Computed values

Ir(100) slab carrying adsorbed Ir(cyclo[CCHCHCHCH]) was studied in r2SCAN+rVV10//rev-vdW-DF2 (remark: the same calculation in rev-vdW-DF2 missed its lab check; an adsorbate's ring lies on the surface, and has nearly left its metal), where its formation energy (against Ir(s), CH4(g) and H2(g)) equals 5.16 eV.